Simulation summary

* Ag2CuGeS4 (space group I-4), (001) surface, ending in Ag (out of AgCu) over 2 S and, on the other side, ending in Cu (out of AgCu) over 2 S: r2SCAN mean specific surface energy 0.41 J m-2, mean tensile surface stress τ (in-plane average) -0.2 N/m
* CsCl-type YIr(111) surface, top layer Y, then Ir and, on the other side, top layer Ir, then Y: r2SCAN mean specific surface energy 1.66 J m-2, mean tensile surface stress τ (in-plane average) 1.8 N/m
* CaCu2Si2 (space group I4/mmm), (001) surface, ending in Ca over Si and, on the other side, ending in Si over 2 Cu: r2SCAN mean specific surface energy 1.58 J m-2, mean tensile surface stress τ (in-plane average) 0.2 N/m
* Ag3Sn (space group I4/mmm), (101) surface, ending in Ag over Ag and Sn and, on the other side, ending in Ag over Sn: r2SCAN mean specific surface energy 0.83 J m-2, mean tensile surface stress τ (in-plane average) 0.7 N/m
* LiIrB (space group Fddd), (011) surface, ending in Ir over B and, on the other side, ending in Li over Ir: r2SCAN mean specific surface energy 1.69 J m-2, mean tensile surface stress τ (in-plane average) 1.6 N/m
* TiW₂AlC₂(0001) surface (space group P6₃/mmc, #194), top layer W, then C and, on the other side, top layer Al, then W: r2SCAN mean specific surface energy 2.39 J m-2, mean tensile surface stress τ (in-plane average) 3.8 N/m
* TaRuSe₄(001) surface (space group Pmn2₁, #31), top layer 2 Se, then 2 Se and Ta₂Ru₂ and, on the other side, top layer 2 Se, then Se: r2SCAN+rVV10 mean specific surface energy 0.19 J m-2, cleavage energy 23.6 meV/Å^2, mean tensile surface stress τ (in-plane average) 0.3 N/m
* Ca₅Ge₃(101) surface (space group I4/mcm, #140), top layer Ca, then Ca and Ge and, on the other side, top layer Ca, then Ge: r2SCAN mean specific surface energy 0.88 J m-2, mean tensile surface stress τ (in-plane average) 0.6 N/m
* Ag₂HgSiTe₃Se(110) surface (space group Cm, #8), top layer a half-occupied layer of Te, then Hg and, on the other side, top layer a half-occupied layer of Te, then Ag and Se: r2SCAN+rVV10 mean specific surface energy 0.44 J m-2, mean tensile surface stress τ (in-plane average) 0.4 N/m
* Ba3ZrRuO7 (space group I4mm), (001) surface, ending in O over Ba and RuO2 and, on the other side, ending in O over Ba and ZrO2: r2SCAN mean specific surface energy 0.50 J m-2, mean tensile surface stress τ (in-plane average) 0.7 N/m
* LuAgPb(11-21) surface (space group P-62m, #189), top layer AgPb, then Lu and, on the other side, top layer 2 Pb, then 2 Lu: r2SCAN mean specific surface energy 0.95 J m-2, mean tensile surface stress τ (in-plane average) 0.9 N/m
* LuYO₂(O₂) (space group Cm, #8), (100) surface, top layer O, then O and Lu and, on the other side, top layer O, then O and Y: r2SCAN mean specific surface energy 1.70 J m-2, mean tensile surface stress τ (in-plane average) 0.9 N/m
* Cu₃Fe₄V₆O₂₄(01-1) surface (space group P1, #1), top layer O, then a half-occupied layer of Cu₂O₂ and VO₂ and, on the other side, top layer O, then a half-occupied layer of Cu₂O₂ and VO: r2SCAN+U mean specific surface energy 0.68 J m-2, unoccupied surface-state depth (E_c − E_ss) 0.18 eV, mean tensile surface stress τ (in-plane average) 1.9 N/m
* ZnPdGaO4 (space group C2/m), (11-1) surface, ending in Zn over 2 O and, on the other side, ending in PdGaO4 over Zn: r2SCAN mean specific surface energy 0.90 J m-2, mean tensile surface stress τ (in-plane average) 1.6 N/m
* Mn4Al13Si4 (space group F-43m), (100) surface, ending in Al over 5 Al, Al, 2 Si, 2 Mn and Al and, on the other side, ending in 2 Si over 2 Mn: r2SCAN mean specific surface energy 1.40 J m-2, mean tensile surface stress τ (in-plane average) 1.6 N/m
* Y₂MnO₄(AsO₄) (space group I-4m2, #119), (310) surface, top layer O, then O, O, YMn and O and, on the other side, top layer O, then O, O, YAs and O: r2SCAN+U mean specific surface energy 0.82 J m-2, height of occupied surface states above the valence-band maximum (VBM) 0.40 eV, mean tensile surface stress τ (in-plane average) 1.4 N/m
* Mg₃ZnTe₄(210) surface (space group P-43m, #215), top layer Te, then 2 Mg and, on the other side, top layer Te, then MgZn: r2SCAN+rVV10 mean specific surface energy 0.61 J m-2, height of occupied surface states above the valence-band maximum (VBM) 0.24 eV, mean tensile surface stress τ (in-plane average) 0.5 N/m
* NiAs-type PtPb(0001) surface, top layer Pb, then Pt and, on the other side, top layer Pt, then Pb: r2SCAN mean specific surface energy 1.26 J m-2, mean tensile surface stress τ (in-plane average) 0.7 N/m
* LaCo₅(110) surface (space group Imma, #74), top layer Co, then Co and LaCo₂ and, on the other side, top layer Co, then LaCo₂: r2SCAN mean specific surface energy 1.81 J m-2, mean tensile surface stress τ (in-plane average) 1.3 N/m
* Ba7Sn(BO3)6 (space group R-3), (10-11) surface, ending in BO over BaO2 and, on the other side, ending in Ba over 2 O: r2SCAN mean specific surface energy 0.78 J m-2, height of occupied surface states above the valence-band maximum (VBM) 0.53 eV, mean tensile surface stress τ (in-plane average) 0.2 N/m
* Cu₂InAlSeS₃(10-1) surface (space group P1, #1), top layer S, then In, S and Al and, on the other side, top layer Cu, then Se: r2SCAN mean specific surface energy 0.51 J m-2, mean tensile surface stress τ (in-plane average) 0.1 N/m
* hexagonal BaVSe₃(10-11) surface, top layer a half-occupied layer of Se, then V and, on the other side, top layer a half-occupied layer of Se, then BaSe: r2SCAN mean specific surface energy 0.24 J m-2, mean tensile surface stress τ (in-plane average) 0.4 N/m
* TiRuO₄(110) surface (space group Cmmm, #65), top layer O, then Ti and, on the other side, top layer O, then Ru: r2SCAN mean specific surface energy 1.28 J m-2, mean tensile surface stress τ (in-plane average) 1.0 N/m
* La₂MgRuO₆(0001) surface (space group R-3, #148), top layer Mg, then LaO₃ and, on the other side, top layer LaO₃, then Ru: r2SCAN mean specific surface energy 1.55 J m-2, mean tensile surface stress τ (in-plane average) 0.7 N/m
* CaY₂O₄(100) surface (space group Fd-3m, #227), top layer a half-occupied layer of Ca, then 2 O: r2SCAN mean specific surface energy 1.07 J m-2, height of occupied surface states above the valence-band maximum (VBM) 0.45 eV, unoccupied surface-state depth (E_c − E_ss) 0.54 eV, mean tensile surface stress τ (in-plane average) 0.5 N/m
* Y₄Pd₃Si(011) surface (space group Pmm2, #25), top layer Pd, then Pd and Y and, on the other side, top layer Y, then Y, Pd and Si: r2SCAN mean specific surface energy 1.52 J m-2, mean tensile surface stress τ (in-plane average) 1.0 N/m
* WC-type molybdenum monocarbide(10-10) surface, top layer Mo, then C and, on the other side, top layer C, then Mo: r2SCAN mean specific surface energy 3.52 J m-2, mean tensile surface stress τ (in-plane average) 1.3 N/m
* La₆SnBi(101) surface (space group P4/mmm, #123), top layer 2 La, then LaSn and, on the other side, top layer LaBi, then 2 La: r2SCAN mean specific surface energy 0.88 J m-2, mean tensile surface stress τ (in-plane average) 1.0 N/m
* MgPt₅P(101) surface (space group P4/mmm, #123), top layer Pt, then Pt and Pt and, on the other side, top layer Pt, then Pt and MgP: r2SCAN mean specific surface energy 2.00 J m-2, mean tensile surface stress τ (in-plane average) 1.2 N/m
* MgBeSn₂As₄(110) surface (space group I-4, #82), top layer BeSnAs₂, then As and, on the other side, top layer As, then MgSn: r2SCAN+rVV10 mean specific surface energy 0.84 J m-2, unoccupied surface-state depth (E_c − E_ss) 0.24 eV, mean tensile surface stress τ (in-plane average) 0.6 N/m
* Mn₃GaN (manganese gallium nitride) (space group Pm-3m, #221), (110) surface, top layer 2 Mn, then MnGaN and, on the other side, top layer MnGaN, then 2 Mn: r2SCAN mean specific surface energy 1.53 J m-2, mean tensile surface stress τ (in-plane average) 1.3 N/m
* ZrCoSn(10-10) surface (space group P-62m, #189), top layer ZrCoSn, then Sn and, on the other side, top layer Sn, then Co: r2SCAN mean specific surface energy 1.76 J m-2, mean tensile surface stress τ (in-plane average) 2.0 N/m